Computed values

Ni2CuGa in I-4m2, no. 119 by GGA-PBEsol -> bulk elastic modulus 190 GPa
2H-WSe2 in P63/mmc, no. 194, applied [11-20]–[0001] shear of +4.5% by r2SCAN+rVV10 -> calculated minimum direct band gap 1.609 eV [measured: unstrained WSe2 (2H, P63/mmc): smallest direct gap 1.78 eV (single crystal, 117 K, A exciton series limit, n = 2 to 5, thickness above 200 nm, exciton absorption series)]
SrMoF6 in C2/m, no. 12 by HSE06 -> net spin moment 0.2 Bohr magnetons per atom
Cd5SSeTe3 in R3m, no. 160, +0.8% uniaxial strain parallel to [0001] by PET-OMAD-S (machine-learned potential) (remark: without LO-TO splitting) -> highest-frequency Γ mode without LO–TO splitting 266 cm^-1